Simulation summary

When the reaction GeH3SiH3(g) → GeH2SiH3* + H* (dissociative adsorption) at the two atoms of one dimer (bare Ge and bare Ge) on H/Ge(001)-(2×1), H-covered everywhere but the reaction site (surface supercell of 2.56 nm²) is calculated with transition-state theory on HSE06-D3(BJ)//r²SCAN+rVV10 (remark: r2SCAN+rVV10 missed its lab check on barriers), the log10 r (r in s⁻¹ per free site), from the gas phase at 1 Torr and 300 °C is 2.1, the log10 r (r in s⁻¹ per free site), from the gas phase at 1 Torr and 400 °C is 2.0, the log10 r (r in s⁻¹ per free site), from the gas phase at 1 Torr and 500 °C is 1.9, the lg(k/s⁻¹), adsorbed state → TS, at 300 °C is 7.4, the lg(k/s⁻¹), adsorbed state → TS, at 400 °C is 8.1 and the lg(k/s⁻¹), adsorbed state → TS, at 500 °C is 8.7.

We ran transition-state theory on HSE06-D3(BJ)//r²SCAN+rVV10 with a ωB97M-V cluster correction on the etch step (*N)2(*NH)SiH + HF(g) → (*N)(*NH)SiHF + *NH (HF breaking the Si-N back bond (to *N)) on β-Si<sub>3</sub>N<sub>4</sub>(0001) surface with 6.0 Si-H and 6.0 NH groups per nm² (in-plane cell area of 1.50 nm²) (remark: r2SCAN+rVV10 missed its lab check on barriers) and found that its log₁₀ of the barrier-crossing rate (s⁻¹ per free site) from the gas phase at 25 °C and 1 Torr is -8.0, its log₁₀ of the barrier-crossing rate (s⁻¹ per free site) from the gas phase at 250 °C and 1 Torr is -3.7, its log₁₀ of the barrier-crossing rate (s⁻¹ per free site) from the gas phase at 600 °C and 1 Torr is -1.4, its log₁₀[k(25 °C)/s⁻¹] for reaction from the adsorbed complex is -5.0, its log₁₀[k(250 °C)/s⁻¹] for reaction from the adsorbed complex is 2.2 and its log₁₀[k(600 °C)/s⁻¹] for reaction from the adsorbed complex is 6.0.

When the ligand transfer F* + SiCl4 → Cl* + SiFCl3, which hands Cl to a top Al atom (originally bonded to 3 O and 3 F; already with 2 Cl in place of as many F) on fluorinated α-Al<sub>2</sub>O<sub>3</sub>(0001) with 15.3×10¹⁴ F/cm² (cell area 1.37 nm²) is calculated with transition-state theory on rev-vdW-DF2//r²SCAN+rVV10 (remark: r2SCAN+rVV10 missed its lab check on barriers; a higher saddle may lie on the way; a lower path may exist; a surface atom is also pulled from its site), the log10 r (r in s⁻¹ per free site) from the gas phase at 1 Torr, 150 °C is -22.7, the log10 r (r in s⁻¹ per free site) from the gas phase at 1 Torr, 250 °C is -17.8, the log10 r (r in s⁻¹ per free site) from the gas phase at 1 Torr, 350 °C is -14.4, the log10 of the rate coefficient in s⁻¹ for crossing the activation barrier from the adsorbed state, 150 °C is -14.8, the log10 of the rate coefficient in s⁻¹ for crossing the activation barrier from the adsorbed state, 250 °C is -9.4 and the log10 of the rate coefficient in s⁻¹ for crossing the activation barrier from the adsorbed state, 350 °C is -5.7.

When the ligand transfer F* + SiCl3(CH3) → Cl* + SiFCl2(CH3), which hands Cl to a top Hf atom (originally bonded to 6 F) on HfF<sub>4</sub>(100) (cell area 1.52 nm²) is calculated with transition-state theory on r²SCAN+rVV10 (remark: this method missed its lab check on barriers), the log10 r (r in s⁻¹ per free site) from the gas phase at 1 Torr, 150 °C is -2.1, the log10 r (r in s⁻¹ per free site) from the gas phase at 1 Torr, 250 °C is -1.7, the log10 r (r in s⁻¹ per free site) from the gas phase at 1 Torr, 350 °C is -1.5, the log10 of the rate coefficient in s⁻¹ for crossing the activation barrier from the adsorbed state, 150 °C is 1.7, the log10 of the rate coefficient in s⁻¹ for crossing the activation barrier from the adsorbed state, 250 °C is 3.6 and the log10 of the rate coefficient in s⁻¹ for crossing the activation barrier from the adsorbed state, 350 °C is 4.9.

We ran transition-state theory on r²SCAN+rVV10 on the etch step (*O)SiF3 + CF4(g) → *OCF3 + SiF4(g) (CF4 breaking the last Si-O back bond; once the site has reacted with 1 HF) on F-terminated α-quartz SiO<sub>2</sub>(0001) (9.7 F/nm²) (in-plane cell area of 1.44 nm²) (remark: this method missed its lab check on barriers) and found that its log₁₀ of the barrier-crossing rate (s⁻¹ per free site) from the gas phase at 25 °C and 1 Torr is -66.5, its log₁₀ of the barrier-crossing rate (s⁻¹ per free site) from the gas phase at 250 °C and 1 Torr is -37.7, its log₁₀ of the barrier-crossing rate (s⁻¹ per free site) from the gas phase at 600 °C and 1 Torr is -22.2, its log₁₀[k(25 °C)/s⁻¹] for reaction from the adsorbed complex is -59.8 and its log₁₀[k(250 °C)/s⁻¹] for reaction from the adsorbed complex is -29.9.

We ran transition-state theory on rev-vdW-DF2//r²SCAN+rVV10 on the reaction BCl3(g) → BCl2* + Cl* (dissociative adsorption) at the two atoms of the upper terrace's last dimer (bare Si and bare Si) on otherwise hydrogen-covered silicon (001)-(2×1) surface with SB steps in the rebonded configuration (surface supercell of 4.73 nm²) (remark: r2SCAN+rVV10 missed its lab check on barriers; a bare dimer is flat rather than buckled in some state; a barrierless path may exist) and found that its log10 r (r in s⁻¹ per free site), from the gas phase at 1 Torr and 400 °C is 4.0, its log10 r (r in s⁻¹ per free site), from the gas phase at 1 Torr and 600 °C is 3.7, its log10 r (r in s⁻¹ per free site), from the gas phase at 1 Torr and 800 °C is 3.5 and its log10 r (r in s⁻¹ per free site), from the gas phase at 1 Torr and 1000 °C is 3.5.

We ran transition-state theory on r²SCAN+rVV10 on the etch step CH2F2(g) → CH2F (on 1 O and 1 Zr) + F (on 2 Zr), with the surface's Zr-O parted (CH2F2 breaking its C-F bond) on clean m-ZrO<sub>2</sub>(001) (cell area 1.07 nm²) (remark: not checked against measurements; the surface is metastable, as it has a lower form) and found that its log10 r (r in s⁻¹ per free site) from the gas phase at 1 Torr, 250 °C is -2.1, its log10 r (r in s⁻¹ per free site) from the gas phase at 1 Torr, 600 °C is -0.5, its log10 of the rate coefficient in s⁻¹ for crossing the activation barrier from the adsorbed state, 25 °C is -5.9, its log10 of the rate coefficient in s⁻¹ for crossing the activation barrier from the adsorbed state, 250 °C is 2.0 and its log10 of the rate coefficient in s⁻¹ for crossing the activation barrier from the adsorbed state, 600 °C is 6.2.

When the etch step (*Ge)2(*SiH)Ge• + CCl4(g) → (*Ge)2(*SiH)GeCl + CCl3(g) (the dangling bond taking Cl from CCl4) on H-terminated Si<sub>0.5</sub>Ge<sub>0.5</sub>(100)-(2×1) with one H per dimer atom (in-plane cell area of 1.22 nm²) is calculated with transition-state theory on HSE06-D3(BJ)//r²SCAN+rVV10 with a ωB97M-V cluster correction (remark: r2SCAN+rVV10 missed its lab check on barriers; one random arrangement of the alloy; semilocal DFT tends to lower or remove radicals' barriers), the log₁₀ of the barrier-crossing rate (s⁻¹ per free site) from the gas phase at 25 °C and 1 Torr is 2.9, the log₁₀ of the barrier-crossing rate (s⁻¹ per free site) from the gas phase at 250 °C and 1 Torr is 2.7, the log₁₀ of the barrier-crossing rate (s⁻¹ per free site) from the gas phase at 600 °C and 1 Torr is 2.7, the log₁₀[k(25 °C)/s⁻¹] for reaction from the adsorbed complex is 9.3, the log₁₀[k(250 °C)/s⁻¹] for reaction from the adsorbed complex is 10.8 and the log₁₀[k(600 °C)/s⁻¹] for reaction from the adsorbed complex is 11.6.